DFT results

Ba4Ca2NdAgHf8O24 in P1 / DFT-HSE06 (remark: 4f levels left out) / theoretical VBM–CBM gap: 5.00 eV
Ga₂PbO₅ in #15, wavelength: 355, thickness: 2000, diameter: 80, bias: 5, gap: HSE06, bands: hse06 / AMSET (on HSE06's bands) / photodiode electron mobility μn: 262.7 cm²/Vs / hole mobility in the photodiode: 6.6 cm²/Vs